DFT results

We ran DD-PBE0 on r2SCAN geometries on germanium interstitial in hydrogenated silicon nitride glass (SiN:H), 20 at.% hydrogen (charge +4, Fermi level at mid-gap, mean over cells' lowest sites) (remark: not checked against measurements; the glass is a bond-switching model; the guest binds to a flaw of the glass in some cells) and found that its solution energy (against a free Ge atom) is 4.20 eV.
We ran RPBE on rescaled r2SCAN geometries on a free-standing (100) slab, 1.07 nm thick, of cubic copper (Cu) in Fm-3m (6 atomic layers, with 7.8 H atoms/nm² adsorbed in an ordered layer on the top face, 300 K, current along [001]) (remark: not checked against measurements) and found that its ballistic conductance per width (Fermi level shifted by -0.2 eV) is 8.37 G₀/nm, its ballistic conductance per width (Fermi level shifted by -0.1 eV) is 8.85 G₀/nm, its ballistic conductance per width (Fermi level shifted by +0.1 eV) is 10.1 G₀/nm and its ballistic conductance per width (Fermi level shifted by +0.2 eV) is 10.8 G₀/nm.
We ran HSE06 on r2SCAN geometries on an O atom (bonded to 1 Ga and 3 Zn; 2.72 Å from the defect) at an O vacancy holding one H (charge -1; as H on metal; the missing O was bonded to 1 In, 1 Ga and 2 Zn; nearest metals Zn at 1.6 Å, In at 1.6 Å, Zn at 2.1 Å, Zn at 2.4 Å and Ga at 2.9 Å) in a-InGaZnO (In:Ga:Zn = 1:1:4) (remark: such values missed their lab check; a learned potential made the glass; it may ionize in a larger cell; metals trap two of the electrons, and in HSE06 such forms are almost never as stable as charge +1) and found that its quadrupole coupling C_Q of ¹⁷O is -2.70 MHz.
We ran rev-vdW-DF2 on the I-elimination step SiIN(C(CH3)(NCH3))(CH3)(ad) → SiN(C(CH3)(NCH3))(CH3)(ad) + I(ad) on the Co/Si termination of CoSi(100) and found that its Si-I distance in the transition state (breaking bond) is 3.20 Å, its magnitude of the transition state's imaginary frequency (rigid slab) is 23 cm-1, its net Bader charge on the adsorbate in the transition state is -0.21 e and its zero-point correction to the forward barrier is -0.02 eV.
We ran r2SCAN+rVV10 on the Ruddlesden–Popper (RP) compound Ba3Ti2O7 ((001) film at +2% biaxial strain, space group Fmm2, the ideal Ruddlesden-Popper cell's axes a ≤ b) (remark: not checked against measurements) and found that its mean polar displacement of Ti along a is 0.143 Å, its mean polar displacement of Ti along b is 0.143 Å, its mean polar displacement of Ti along c is 0.000 Å and its ionic polarization from formal charges is 21.1 μC/cm².
We ran HISS on the N_O defect in a-Ga-Zn-O (Ga/Zn = 1/1) (at an O site originally bonded to Ga at 1.80 Å, Ga at 1.83 Å, Zn at 1.95 Å, Fermi level at the conduction band minimum, against ½N2 and ½O2) (remark: a learned potential made the glass; not checked against measurements, and a related check on crystals missed; a single hole may be bound too weakly; one site in one model) and found that its formation energy (charge 0) is 4.68 eV.
When the surface dissociation step H2(ad) → 2 H(ad) on molybdenum(110) is calculated with optB88-vdW//rev-vdW-DF2 (remark: not checked against measurements), the reaction energy (each species adsorbed separately) is -0.99 eV.
We ran HSE06 on r2SCAN geometries on an O atom (bonded to 2 In, 1 Ga and 1 Zn; 3.55 Å from the defect) at interstitial H (charge +1; as a hydroxyl; nearest metals Zn at 2.4 Å, In at 2.5 Å, Zn at 2.6 Å, In at 2.7 Å and Ga at 3.0 Å) in a-InGaZnO (In:Ga:Zn = 4:2:3) (remark: such values missed their lab check; a learned potential made the glass) and found that its quadrupole coupling C_Q of ¹⁷O is 2.39 MHz.
We ran DFT-LDA on Ba-alloyed SrTiO3 perovskite with 4 Ba on the Sr sublattice per 8 formula units (one quasi-random cell, (001) film clamped to the lattice of SrMoO3, space group Cc, pseudocubic axes a ≤ b, single domain at 0 K and fixed strain) (remark: the same calculation in r2SCAN+rVV10 missed its lab check; for one orientation of the dopants; the cell is polar, so this may be a frozen ferroelectric's response; r2SCAN+rVV10 missed a lab check of how strain shifts anatase's soft mode; omits the quantum motion that keeps real SrTiO3 non-polar) and found that its polarization induced by 1 MV/cm (normal to the film, in the softer sense) is 19.99 μC/cm² and its energy density stored at 1 MV/cm (normal to the film, in the softer sense) is 6.37 J/cm³.
We ran r2SCAN+rVV10 on a 6-layer stack of BN in Ab Bc Ab Bc Ab Bc stacking (sites lettered from the bottom, anions in capitals) and found that its lattice constant (fixed at the lone layer's) is 2.498 Å, its electrostatic potential step (vacuum above minus below) is 116.4 mV and its out-of-plane 2D polarization (positive upward) is 1.031 pC/m.
When one Cl2 molecule in amorphous silicon oxyfluoride (SiOF) whose F atomic fraction is 7% (represented by Si36F8O68) (at one cell's bottleneck, in a ring of 12 Si and 12 O atoms, centred 2.47 Å from the nearest atom of the undisturbed glass, closest contact Cl to F 2.77 Å) is calculated with PBE0-D3(BJ) on r2SCAN+rVV10 geometries (remark: not checked against measurements; the glass is a bond-switching model), the barrier to permeation (highest point of the easiest path through the glass, relative to the free gas) is 0.51 eV and the barrier to diffusion (highest point of the easiest path through the glass, relative to the lowest site) is 1.05 eV.
We ran r2SCAN with HSE06 band edges on the point defect Gd(In) in bixbyite indium oxide (on the 24d site with 6 O neighbours at a mean 2.19 Å, with the pure elements as reservoirs) (remark: the guest's 4f shell is frozen; not checked against measurements) and found that its formation energy with Fermi level in mid gap is -4.29 eV and its most stable charge with Fermi level in mid gap is 0.00 e.